Q: What does LAK give for MgHg2SSe2 (space group No. 71)?
A: The electronic DOS in a window of about ±0.2 eV centered on the Fermi energy is 0.240 states/eV per atom.

Task: estimate the LDA result for ScInTe2 (space group No. 12).
Answer: mean atomic volume 28 Å3/atom

Task: estimate the PET-OMat-S (machine-learned potential) result for Zn4STe3 (space group No. 8).
Answer: lowest ω_opt(Γ) (< 0 if imaginary) 39.76 cm^-1

Task: estimate the PBEsol result for AlGaN2 (space group No. 160) ((0001)-plane biaxial strain: +1.6%, cell clamped out of plane).
Answer: static dielectric constant ε_0 10

Q: What does PBEsol give for Lu2OSeF2 (space group R-3m) (+2% biaxial strain in the (11-20) plane) (remark: without LO-TO splitting)?
A: The ω_max(Γ) is 514 cm^-1.

Q: What does optPBE-vdW give for MgScRh (space group No. 107)?
A: The mean atomic volume is 19 Å3/atom.

Task: estimate the DD-RSH-CAM result for In2Al3N5 (space group No. 160) (biaxially strained by -1% in the (0001) plane).
Answer: calculated smallest valence-to-conduction band gap at the same k-point 2.480 eV

Task: estimate the MS-B86bl result for Mg4AlSn (space group No. 123).
Answer: mean atomic volume 26 Å3/atom

Task: estimate the PET-OMat-S+D3(BJ) (machine-learned potential) result for NaSnSb (space group No. 160).
Answer: modulus of rigidity (Hill average) 14.57 GPa, E_VRH 36.90 GPa, C11 53.42 GPa, C12 16.07 GPa, C13 17.59 GPa and C33 33.22 GPa

Task: estimate the mBEEF result for AgTi4SnC2 (space group P-6m2).
Answer: mean atomic volume 14 Å3/atom

Task: estimate the HSE06 result for Mg3N2 (space group P63/mmc).
Answer: mean atomic volume 12 Å3/atom

Q: What does evGW@r²SCAN give for Mg6ZrO8 (space group No. 225)?
A: The calculated band gap E_g is 7.8 eV.

Q: What does r2SCAN give for BeCuAgGeSe4 (space group No. 82)?
A: The formation enthalpy is -0.4 eV/atom.

Q: What does r2SCAN give for TiNb2Rh3 (space group No. 123)?
A: The formation enthalpy is -0.6 eV/atom.

Q: What does r²SCAN-L give for Nb4VCrC2N4 (space group Cm) (+3% biaxial strain in the (100) plane)?
A: The electronic DOS in a window of about ±0.4 eV centered on the Fermi energy is 0.419 states/eV per atom.

Q: What does r2SCAN give for Y6AlGaSe4 (space group No. 12) ((001)-plane biaxial strain: +1.5%, cell clamped out of plane) (remark: without LO-TO splitting)?
A: The ω_max(Γ) is 298 cm^-1.

Task: estimate the r2SCAN result for AlIn3P3As (space group No. 6).
Answer: volumetric mass density 4.496 g/cm³, mean nearest-neighbor separation 2.475 Å, lattice parameter a 6.767 Å, cell parameter along the b axis 4.113 Å, c-axis lattice parameter 7.156 Å and angle between the a and c axes of the conventional cell 90.22 deg

Q: What does PBEsol give for Al2Se5 (space group No. 87) (uniaxial [100] strain of +2%, laterally clamped) (remark: without LO-TO splitting)?
A: The ω_max(Γ) is 399 cm^-1.

Q: What does vdW-DF3-opt2 give for Ru3PtGeSi3 (space group No. 99)?
A: The electronic DOS in a window of about ±0.2 eV centered on the Fermi energy is 0.410 states/eV per atom.

Q: What does r2SCAN give for SiO2 (space group No. 20) (uniaxial [001] strain of +4.5%, laterally clamped) (remark: doubtful: the cell's symmetry or starting geometry may have kept it from a lower structure)?
A: The mean nearest-neighbor separation is 1.610 Å, the d_min(O–first shell) is 1.608 Å and the maximum distance from O to its first-shell neighbors is 1.614 Å.

Q: What does HSE06 give for Ti4MoS5Se5 (space group No. 156)?
A: The electronic DOS in a window of about ±0.4 eV centered on the Fermi energy is 0.221 states/eV per atom.

Q: What does SCAN give for MgGeN2 (space group No. 194) (using the FeGeN2 cell parameters)?
A: The electronic DOS in a window of about ±0.2 eV centered on the Fermi energy is 0.602 states/eV per atom.

Task: estimate the r2SCAN result for Mg5S4Se (space group No. 139).
Answer: formation enthalpy -1.6 eV/atom

Task: estimate the PBEsol result for CoSb2-type RhP2.
Answer: electronic DOS in a window of about ±0.4 eV centered on the Fermi energy 0.379 states/eV per atom

Q: What does r2SCAN give for MgZn2SSeTe (space group No. 1)?
A: The effective mass of electrons is 0.18 m₀.

Task: estimate the HSE06 result for AlB4N5 (space group No. 82) ((001)-plane biaxial strain: +4.5%, cell clamped out of plane).
Answer: calculated smallest valence-to-conduction band gap at the same k-point 6.370 eV

Task: estimate the PBEsol result for Sc2IrAg (space group No. 225) (remark: without LO-TO splitting).
Answer: ω_max(Γ) 256 cm^-1

Task: estimate the SOGGA result for Ba2Br5 (space group No. 72).
Answer: electronic DOS in a window of about ±0.4 eV centered on the Fermi energy 0.175 states/eV per atom

Q: What does HSE06 give for VCu2 (space group No. 63)?
A: The calculated band gap E_g is 0.0 eV.

Q: What does SevenNet-0 (machine-learned potential) give for SnGeSi6 (space group No. 25) (+4.5% shear deformation between [010] and [001])?
A: The lowest ω_opt(Γ) (< 0 if imaginary) is 78.37 cm^-1.

Q: What does vdW-DF2 give for Mg2NiAu (space group Fm-3m) (on the lattice of Mg2NiCu)?
A: The electronic DOS in a window of about ±0.2 eV centered on the Fermi energy is 0.409 states/eV per atom, the mean magnitude of the group velocity on the Fermi surface is 8.452 10⁵ m/s and the maximum spin magnetic moment on a single atom is 0.000 μB.

Task: estimate the r2SCAN result for TaGaF6 (space group No. 225).
Answer: effective mass of electrons 3.29 m₀